| Formula | Space group | System | Functional | Remark | Result |
|---|---|---|---|---|---|
| wurtzite aluminum nitride | - | vacancy–Si complex (v_Al–Si_Al), charge 0, spin 1, about C1 symmetry, nucleus: N with 3 Al at 1.86 to 1.89 Å, 3.51 Å from the atom with the most spin | HSE | - | net p spin on the atom (in its PAW sphere) 0.505 electrons |
| amorphous oxide of In and Zn in the atomic ratio 2:1 | - | O atom (bonded to 3 In; 3.62 Å from the defect) at an O vacancy (charge +2; the missing O was bonded to 3 In; nearest metals In at 1.9 Å, In at 2.2 Å, In at 2.5 Å, In at 3.0 Å and In at 3.2 Å) | r²SCAN | such values missed their lab check; a learned potential made the glass | quadrupole coupling C_Q of ¹⁷O 5.41 MHz; field-gradient asymmetry η 0.24 |
| diamond-cubic germanium | - | substitutional Na atom, q = -3, Na relaxed off-site to a vacancy–interstitial-like geometry, no electron–phonon scattering, defect density 1e20 cm⁻³ | HSE06 (partly with r2SCAN force constants) + T-matrix and Boltzmann transport | the same calculation in r2SCAN missed its lab check on dopants that give free carriers; from a small supercell, whose images affect the defect strongly; rough, as an atom is too loosely held to be harmonic | lattice thermal conductivity at 300 K (with only the defect's mass change) 59.1 W/(m K); lattice thermal conductivity at 300 K (with only the defect's force-constant change) 25.7 W/(m K) |
| S at the (11-23)[1-100] symmetric tilt grain boundary in hcp Ru | - | substituting for Ru, 1.21 solute atoms per nm² | LAK + Landauer transport | the same calculation in r2SCAN missed its lab check on pure metals' clean boundaries; may not be converged | specific resistance added to the clean boundary's 0.027 fΩ m²; specific resistance 0.684 fΩ m²; mean electron reflection probability 54.5 %; Landauer conductance per area 0.7965 ×10¹⁵ S/m² |
| HfF4(100) plus one HfF4 unit | - | reaction Hf* + F* + Ga(NMe2)3(g) → Hf(NMe2)* + GaF(NMe2)2(g) at the added Hf atom (originally bonded to 6 F), in-plane supercell area: 1.52 nm2 | RPBE//r2SCAN+rVV10 | not checked against measurements | reaction energy of the ligand's uptake 0.20 eV |
| diamond cubic Si | Fd-3m | Au on Si's site next to Se on Si's site, net spin 1 μB at charge 0 and 0 μB at charge -1 | HSE | such values missed their lab check | relaxation energy (charge 0, from the geometry of charge -1) 0.15 eV; Huang Rhys factor (charge 0, from the geometry of charge -1) 9.5; effective phonon energy (charge 0, along the 0/-1 configuration coordinate) 16 meV; relaxation energy (charge -1, from the geometry of charge 0) 0.13 eV; Huang Rhys factor (charge -1, from the geometry of charge 0) 8.8; effective phonon energy (charge -1, along the 0/-1 configuration coordinate) 15 meV |
| single Re atom adsorbed on clean TaC(100) | - | no chemical reaction with the support | RPBE | the same calculation in r2SCAN+rVV10 missed its lab check | binding energy against the free atom (positive if bound) 3.63 eV |
| α-cristobalite SiO2(101) with 4.9 single silanols per nm² | - | etch step (*O)3SiF + HF(g) + H2O(g) → (*O)2SiF2 + *OH + H2O(g) (HF breaking the Si-O back bond, with H2O as the proton's relay; biaxially strained by +4%), 1.76 nm² cell | r2SCAN+rVV10 | - | zero-point correction to the activation barrier (from the adsorbed state) 0.02 eV; zero-point correction to the transition-state energy (relative to the separated reactants) 0.20 eV; zero-point correction to the co-adsorption energy of both molecules before reaction 0.18 eV; zero-point correction to the reaction energy (from the separated reactants to the separated products) 0.10 eV |
| 3C-silicon carbide | F-43m | substitutional Rh impurity at the Si site, 3C polytype, charge 0, spin 1/2, about C3v symmetry, nucleus: C with 3 Si at 1.86 Å and 1 Rh at 2.03 Å, 2.03 Å from the atom with the most spin | r2SCAN on HSE06 geometries | in a test radical the isotropic part was over 25% off the all-electron value | isotropic ¹³C hyperfine coupling a 26.7 MHz; axial ¹³C hyperfine coupling b (A∥ = a + 2b) 16.5 MHz |
| cubic intermetallic RuTi | Pm-3m | substitutional Sn impurity at the Ti site, chemical potentials bounded by the elemental phases or spontaneous vacancy formation, competing compounds not considered | r²SCAN | not checked against measurements | solution energy (Ru-rich, Sn from bulk Sn) -0.81 eV; solution energy (Ti-rich, Sn from bulk Sn) 0.88 eV |
| cubic ordered Mg0.75Cd0.25Te | P-43m | substitutional Ge impurity at the Te site, ordered phase of the alloy | HSE | a further charge may be stable | highest stable charge 4 e; lowest stable charge -2 e |
| V_O+N near the a-Al2O3/ZnO(11-20) interface | - | 0.5 angstroms inside the ZnO from interface 1 | TASK | one site in one model; a metastable level in HSE06; includes a wider rearrangement of the stack; the same calculation in HSE06 missed its lab check | transition level above valence band of ZnO (+3/+2) 1.61 eV |
| clean Cr2O3(01-12) surface | - | reaction Cr* + TiF4(g) → [1 Ti in Cr's place, with 1 F adsorbed]* + CrF3(g) at a top Cr atom (originally bonded to 5 O), in-plane supercell area: 1.32 nm2 | r2SCAN+rVV10 | not checked against measurements | reaction energy of the conversion 1.05 eV |
| m-hafnium oxide | - | F–Ba complex (F_O–Ba_Hf), O site, CN = 3 (Hf), d_avg = 2.08 Å, M = 0 μB (q = +1), 1 μB (q = 0) | DD-r2SCAN | one charge is never the lowest (negative U) | transition level above valence band (+1/0) 1.76 eV; transition level below conduction band (+1/0) 4.82 eV |
| hydrogen-terminated InN(000-1) surface | - | reaction In(CH3)3(g) + H* → In(CH3)2* + CH4(g) (exchange with a surface group; the molecule's C atom bonds to the surface group's H atom, and the rest of the molecule stays on the surface) at a surface N atom, H on 3 of every 4 surface atoms, 1.30 nm² slab cell | r2SCAN+rVV10 | - | C-H distance at the transition state (a bond that the reaction forms) 1.33 Å; In-C distance at the transition state (a bond that the reaction breaks) 2.60 Å; N-H distance at the transition state (a bond that the reaction breaks) 1.42 Å; lower bound on the transition state's imaginary frequency 1262 cm-1 |
| Ru substituted for one Ti atom 4.2 Å below the TiN(100) surface | - | - | rev-vdW-DF2 | - | height of Ru above the clean surface's top atoms -4.34 Å; displacement of Ru from the lattice site 0.09 Å; distance from Ru to the nearest N 2.09 Å; distance from Ru to the nearest Ti 2.95 Å; Bader charge of Ru 0.89 e; largest displacement of a host atom 0.08 Å |
| orthorhombic Hf0.5Zr0.5O2(100) on amorphous SiO2 | - | O atom (bonded to 2 Si at 1.56 to 1.71 Å with an angle of 134°; 1.8 Å from the defect's centre; 5.9 Å into the amorphous SiO2 from the other interface) at an O vacancy (charge +2; 5.8 Å into the amorphous SiO2 from the interface) in a stack | PBEsol ΔSCF on HSE06 geometries | atoms' shifts narrowly missed their lab check; one small model of the interface; the alloy is an ordered stand-in; a final state kept from drawing electrons into an empty level | core-level O 1s binding-energy shift (relative to the same atom without the defect) 2.62 eV; initial-state part of the O 1s shift (relative to the same atom without the defect) 3.01 eV; final-state (screening) part of the O 1s shift (relative to the same atom without the defect) -0.39 eV |
| fcc Cu Σ5 (001) twist grain boundary containing Y | - | solute concentration at the boundary of 1 atom/0.64 nm² | RPBE | the same calculation in r2SCAN missed its lab check | segregation energy from a substitutional site in bulk Cu (negative if bound) (most stable site) -1.14 eV |
| amorphous oxide of In and Ga in the atomic ratio 1:5 | - | O atom (bonded to 3 Ga; 3.14 Å from the defect) at an O vacancy with two H 4.0 and 5.8 Å away (charge +2; as one H on metal and a hydroxyl; the missing O was bonded to 3 Ga; the metals nearest to the vacant site are Ga at 2.1 Å, Ga at 2.2 Å, Ga at 2.6 Å, Ga at 2.8 Å and Ga at 3.0 Å) | r²SCAN | not checked against measurements; a learned potential made the glass; includes a lasting rearrangement of the glass; without the cell's charged background, about 0.2 eV higher per unit of positive charge; with the core hole its sign may differ | initial-state O 1s binding-energy shift (relative to its element's mean in the defect-free film) 0.22 eV; initial-state O 1s binding-energy shift (relative to the same atom without the defect) 0.12 eV |
| (110)-oriented ZnF2 surface | - | ligand transfer F* + SOCl2 → Cl* + SOFCl, which hands Cl to a top Zn atom (originally bonded to 5 F), in-plane supercell area: 1.65 nm2 | HSE06-D3(BJ)//r2SCAN+rVV10 | r2SCAN+rVV10 missed its lab check on barriers; a lower path may exist; a more strongly bound state lies off this path | overall barrier (largest rise from any state to a later one, desorption included) 0.84 eV |
| PtSi | Pnma | C at a vacancy of Pt near Pt on Si's site | r2SCAN + defect scattering theory | not checked against measurements; the crystal distorts easily, so it may depend on the cell; may depend on the cell's size | residual resistivity in the dilute limit (averaged over directions) 63.0 μΩ cm per at.% |
| the aqueous cleavage of the Si-Ge bond of Si(GeH3)(OH)2-GeH3 (a cluster model of SiGe) by HF | - | 1 further explicit water, etchant at 1 mol/L, associative path | ωB97M-V/SMD//B3LYP-D4 | this method missed its lab check; ωB97M-V's barriers for Ge and SiGe are far above those from measured etch rates | Gibbs energy barrier at 25 °C (largest rise from the reactants or any minimum reached first) 78.7 kJ/mol; log10 of the Eyring rate per bond in s⁻¹ (25 °C, 1 mol/L of etchant) -1.0; log10 of the second-order Eyring rate constant per bond in L mol⁻¹ s⁻¹ (25 °C, dilute limit) -1.0 |
| the aqueous oxidation of the Si-C bond of SiF3-CH2SiH3 (a cluster model of SiC or SiCO) by peracetic acid | - | 3 further explicit waters, etchant at 1 mol/L, multistep oxidation | LC-ωPBE-D3(BJ)/SMD//B3LYP-D4 | this method missed its lab check; the change with temperature is unreliable | log10 of the Eyring rate per bond in s⁻¹ (80 °C, 1 mol/L of etchant) -10.7 |
| hexagonal boron nitride | - | B–B complex (B_N–B_N), at the measured lattice, charge +1, spin 1/2, about Cs symmetry, nucleus: N with 3 B at 1.45 Å, 3.56 Å from the atom with the most spin, mean of 2 alike | HSE | - | isotropic ¹⁴N hyperfine coupling a 2.71 MHz; axial ¹⁴N hyperfine coupling b (A∥ = a + 2b) 1.65 MHz; quadrupole coupling eQVzz/h of ¹⁴N 0.10 MHz; field-gradient asymmetry η 0.05; net spin on the atom (in its Voronoi cell) 0.030 electrons; net s spin on the atom (in its PAW sphere) 0.001 electrons |
| alpha-Ga2O3 | R-3c | W on Ga's site, charge +3, no free-carrier scattering, 1e20 defects/cm³ | HSE06 (partly with r2SCAN force constants) + T-matrix and Boltzmann transport | the same calculation in r2SCAN missed its lab check on dopants that give free carriers; the defect's scattering is probably a little low | lattice thermal conductivity at 300 K (perpendicular to c) 10.8 W/(m K); lattice thermal conductivity at 300 K (along c) 12.2 W/(m K) |
| hydroxylated α-Al2O3(0001), with 15.3 bridging OH per nm² | - | gain peak (mostly the O-H stretch of hydrogen-bonded OH bonded to two Al and Ru) in the infrared difference spectrum (after less before, reacting groups only, field normal to the surface, 20 cm-1 line width) of the step Ru(chd)(CO)3 → Ru(chd)(CO)2* + CO (chd = 1,3-cyclohexadiene), 1.4 nm² cell | r2SCAN+rVV10 | not checked against measurements; the product may have lower forms | infrared intensity gained (per cell, as that of one line of the same height) 15 km/mol |
| Cl incorporated interstitially just under the mixed Al–Ru termination of RuAl(110) | - | Cl in its lowest-energy position at 2.15–4.3 Å depth, 1.3 atoms nm⁻² | r2SCAN+rVV10 on rescaled rev-vdW-DF2 geometries | the same calculation in rev-vdW-DF2 missed its lab check on pure metals; the slab may have a lower magnetic state; metastable, as a structure with a displaced host atom lies lower | absorption energy (Cl taken from gaseous HCl minus ½ H2, negative if exothermic) 5.02 eV; energy relative to Cl on the surface 6.55 eV |
| rutile SnO2 | P42/mnm | Cr on Sn's site, net spin 2 μB at charge 0 and 3 μB at charge -1 | HISS | - | mass-weighted displacement ΔQ between the charge states (0/-1) 1.14 amu^½ Å; largest displacement of an atom between the charge states (0/-1) 0.10 Å |
| triclinic ordered GeSe0.75S0.25 | P-1 | Si interstitial, ordered compound, μi set to the pure elements | HSE | a lower state may be missing; not checked against measurements | formation energy with Fermi level in mid gap 2.00 eV; most stable charge with Fermi level in mid gap -2 e; formation energy with Fermi level at valence band top (charge +4) 0.36 eV; formation energy with Fermi level at valence band top (charge +2) 0.59 eV; formation energy with Fermi level at valence band top (charge 0) 2.01 eV; formation energy with Fermi level at valence band top (charge -2) 3.47 eV |
| a-InGaZnO (In:Ga:Zn = 2:1:3) | - | Zn atom (bonded to 4 O; 3.91 Å from the defect) at an O vacancy with one H 3.6 Å away (charge -1; as H on metal; the missing O was bonded to 1 In, 2 Ga and 1 Zn; the metals nearest to the vacant site are Ga at 1.3 Å, In at 1.7 Å, Zn at 2.7 Å, Ga at 3.1 Å and Zn at 3.3 Å) | r²SCAN | not checked against measurements; a learned potential made the glass; metals trap two of the electrons, and in HSE06 such forms are almost never as stable as charge +1; without the cell's charged background, about 0.2 eV higher per unit of positive charge; with the core hole its sign may differ | initial-state Zn 1s binding-energy shift (relative to its element's mean in the defect-free film) 0.03 eV; initial-state Zn 1s binding-energy shift (relative to the same atom without the defect) 0.12 eV |
| BOC(CF3)(CHC(CF3)(O))* → hfac* + B* on the Ir(100) surface | - | hfac: hexafluoroacetylacetonate | harmonic transition-state theory on RPBE//rev-vdW-DF2 | - | log10 of the forward rate constant in s⁻¹ (200 °C) 1.6; log10 of the forward rate constant in s⁻¹ (300 °C) 3.5; log10 of the forward rate constant in s⁻¹ (400 °C) 4.9; log10 of the backward rate constant in s⁻¹ (300 °C, per site at unit coverages) 3.0 |
| hexagonal Ta2AlC (tantalum aluminum carbide) | P63/mmc | N at a vacancy trap on the C sublattice, N in 6-fold Ta coordination | r2SCAN+rVV10 on rescaled r2SCAN geometries | not checked against measurements | binding energy of interstitial N to the vacancy (positive if they attract, without zero-point energy) 1.01 eV; binding energy of interstitial N to the vacancy (positive if they attract, with zero-point energy from r2SCAN) 1.02 eV |